Computed values

DFT-r2SCAN run on tetragonal iron monoaluminide [P4/mmm] finished: elastic constant (C11) = 114 GPa, elastic constant (C12) = 100 GPa, elastic constant (C13) = 86.5 GPa, elastic constant (C33) = 271 GPa, elastic constant (C44) = 108 GPa, elastic constant (C66) = 146 GPa